| crystal | system | method | remark | result |
|---|---|---|---|---|
| Si(110) surface with all other sites capped by H | band of the torsion of SiH bonded to Si (mixed with the bend of H bonded to two Si; one mode per cell) at the reacting site after the step SiH3* → SiH* + H2(g) (at two bonded surface atoms (Si-SiH3 and Si-H)), 1.3 nm² per periodic cell | DFT-PBEsol | not checked against measurements; the product may have lower forms; rough, from few k-points | IR intensity per cell summed over both in-plane directions 16 km/mol |
| rocksalt magnesium oxide | P$_{\mathrm{O}}$ defect, total magnetic moment 0 μB for q = +5 and 1 μB for q = +4 | DFT-HSE06 | it has rearranged away from the named sites; one charge is never the lowest (negative U); an unsure charge correction | configuration coordinate displacement ΔQ for the +5/+4 transition 6.51 amu^½ Å; largest shift in atomic position between the relaxed +5 and +4 charge states 0.70 Å |